Crystal	Space group	Theory	Calculated largest energy gap near the Fermi level [eV]	Calculated energy of the lowest unoccupied state relative to the highest occupied state [eV]
InGaPAs	P-4m2	HLE16	0.811	0.811